Computed values

r2SCAN meta-GGA predicts that an O atom (bonded to 3 Ga; 3.42 Å from the defect) at an O vacancy with one H 2.5 Å away (charge -1; as H on metal; the missing O was bonded to 3 Ga; the metals nearest to the vacant site are Ga at 1.1 Å, Ga at 1.6 Å, Ga at 2.5 Å, Ga at 3.1 Å and Ga at 3.4 Å) in amorphous Ga2O3 (remark: such values missed their lab check; a learned potential made the glass; metals trap two of the electrons) has a quadrupole coupling C_Q of ¹⁷O of 5.97 MHz and a field-gradient asymmetry η of 0.46.

LAK on r²SCAN geometries predicts that an O atom (bonded to 3 In and 1 Zn; 3.93 Å from the defect) at an O vacancy with one H 2.3 Å away (charge -1; as H on metal; the missing O was bonded to 1 In, 2 Ga and 1 Zn; the metals nearest to the vacant site are Ga at 1.6 Å, In at 1.7 Å, Ga at 2.5 Å, Zn at 2.6 Å and In at 3.7 Å) in amorphous 1:2:1 indium-gallium-zinc oxide (remark: such values missed their lab check; a learned potential made the glass; metals trap two of the electrons, and in HSE06 such forms are almost never as stable as charge +1) has a quadrupole coupling C_Q of ¹⁷O of -2.01 MHz.

HSE06 on r²SCAN geometries gives an O atom (of a hydroxyl; neighbours In at 2.12 Å (which has 6 O), In at 2.28 Å (5 O); H at 0.984 Å; 0.98 Å from the defect) at interstitial H (charge -1; as a hydroxyl; nearest metals Ga at 2.4 Å, In at 2.5 Å, In at 2.6 Å, Ga at 2.9 Å and In at 3.1 Å) in amorphous 3:1:1 indium-gallium-zinc oxide (remark: such values missed their lab check; a learned potential made the glass; it may ionize in a larger cell; metals trap two of the electrons, and in HSE06 such forms are almost never as stable as charge +1; includes a lasting rearrangement of the glass; the sign means little, as η is near 1) a quadrupole coupling C_Q of ¹⁷O of 4.35 MHz and a field-gradient asymmetry η of 0.99.

HSE06 on r²SCAN geometries predicts that an O atom (bonded to 1 In and 2 Ga at 1.84 to 2.14 Å) in amorphous In-Ga oxide (In:Ga = 1:2) (defect-free, quenched sample 4) (remark: such values missed their lab check; a learned potential made the glass) has a quadrupole coupling C_Q of ¹⁷O of 5.43 MHz.

HSE06 on r²SCAN geometries predicts that an O atom (bonded to 1 In and 2 Ga; 3.27 Å from the defect) at an O vacancy (charge 0; the missing O was bonded to 1 Ga and 3 Zn; nearest metals Zn at 1.7 Å, Zn at 1.7 Å, Zn at 1.9 Å, Ga at 2.1 Å and Ga at 3.3 Å) in amorphous 1:3:6 indium-gallium-zinc oxide (remark: such values missed their lab check; a learned potential made the glass) has a quadrupole coupling C_Q of ¹⁷O of 4.45 MHz.

r2SCAN meta-GGA gives an O atom (bonded to 3 Ga; 3.52 Å from the defect) at interstitial H (charge -1; as a hydroxyl; nearest metals Ga at 2.5 Å, Zn at 2.6 Å, Ga at 2.7 Å, Zn at 2.8 Å and Ga at 3.0 Å) in amorphous gallium-zinc oxide (5:1 Ga:Zn) (remark: such values missed their lab check; a learned potential made the glass; metals trap two of the electrons) a quadrupole coupling C_Q of ¹⁷O of 5.89 MHz and a field-gradient asymmetry η of 0.04.

HSE06 on r²SCAN geometries gives an O atom (bonded to 3 In and 1 Ga at 2.00 to 2.37 Å) in amorphous In-Ga-Zn oxide (In:Ga:Zn = 2:3:1) (defect-free, quenched sample 6) (remark: such values missed their lab check; a learned potential made the glass) a quadrupole coupling C_Q of ¹⁷O of 2.63 MHz.

LAK on r²SCAN geometries gives an O atom (bonded to 1 In and 3 Zn; 3.37 Å from the defect) at an O vacancy with one H 4.1 Å away (charge -1; as H on metal; the missing O was bonded to 2 In and 2 Zn; the metals nearest to the vacant site are Zn at 1.6 Å, In at 1.8 Å, In at 2.5 Å, In at 3.1 Å and Zn at 3.3 Å) in amorphous indium-zinc oxide (1:1 In:Zn) (remark: such values missed their lab check; a learned potential made the glass; metals trap two of the electrons, and in HSE06 such forms are almost never as stable as charge +1) a quadrupole coupling C_Q of ¹⁷O of 3.04 MHz.

LAK on r²SCAN geometries predicts that an O atom (bonded to 1 Ga and 2 Zn; 3.34 Å from the defect) at an O vacancy (charge +2; the missing O was bonded to 1 Ga and 3 Zn; nearest metals Ga at 2.1 Å, Zn at 2.7 Å, Zn at 2.8 Å, Zn at 2.9 Å and Ga at 3.2 Å) in amorphous gallium-zinc oxide (1:1 Ga:Zn) (remark: such values missed their lab check; a learned potential made the glass; includes a lasting rearrangement of the glass) has a quadrupole coupling C_Q of ¹⁷O of 3.97 MHz.

HSE06 on r²SCAN geometries gives an O atom (bonded to 3 In and 1 Zn at 1.95 to 2.23 Å) in amorphous indium-zinc oxide (5:1 In:Zn) (quenched structure 4, no defects) (remark: such values missed their lab check; a learned potential made the glass) a quadrupole coupling C_Q of ¹⁷O of 2.77 MHz.

r2SCAN meta-GGA predicts that an O atom (bonded to 1 In and 2 Zn; 2.78 Å from the defect) at interstitial H (charge -1; as H on metal; nearest metals In at 1.8 Å, Zn at 2.4 Å, Zn at 2.5 Å, In at 2.8 Å and Zn at 3.0 Å) in amorphous 2:1:3 indium-gallium-zinc oxide (remark: such values missed their lab check; a learned potential made the glass; usually not the lowest form at this charge) has a quadrupole coupling C_Q of ¹⁷O of 5.48 MHz and a field-gradient asymmetry η of 0.42.

r2SCAN meta-GGA gives an O atom (bonded to 2 In and 2 Ga; 2.75 Å from the defect) at an O vacancy (charge 0; the missing O was bonded to 1 In and 3 Ga; nearest metals Ga at 1.5 Å, Ga at 2.0 Å, Ga at 2.4 Å, In at 2.5 Å and Ga at 3.2 Å) in amorphous In-Ga-Zn oxide (In:Ga:Zn = 1:4:1) (remark: such values missed their lab check; a learned potential made the glass; the sign means little, as η is near 1) a quadrupole coupling C_Q of ¹⁷O of -3.22 MHz and a field-gradient asymmetry η of 0.97.